DFT results

MoCdN₂ (space group P6₃mc)
functional: DFT (r2SCAN)
reflectance at 589 nm: 37.64 %
refractive index at 589 nm: 3.488
extinction coefficient at 589 nm: 1.494
refractive index at 193 nm: 2.210
extinction coefficient at 193 nm: 2.262

CH₇P₇O₄ (space group Pc)
functional: rVV10
volume: 14.7 Å³/atom

KSeO₄ (space group P1̄), +2.25% uniaxial strain along [100], other dimensions held
functional: hybrid DFT (HSE06)
calculated smallest direct gap: 5.681 eV
energy relative to the unstrained cell: 0.381 meV/atom
uniaxial stress, positive in tension: 0.625 GPa

WMoO₅ (space group C2/c)
functional: DFT (r2SCAN)
density: 7.067 g/cm³
mean distance to the nearest neighbour: 1.897 Å
lattice constant a: 8.447 Å
lattice constant b: 6.062 Å
lattice constant c: 7.379 Å
β of the conventional cell: 116.5 °